Simulation summary

Task: estimate the BLYP result for the (1 1 1) surface plane of vacancy-ordered double perovskite rubidium hexaiodopalladate (12.8 Å thin film).
Answer: E<sub>vac</sub> − E<sub>CBM</sub> 5.12 eV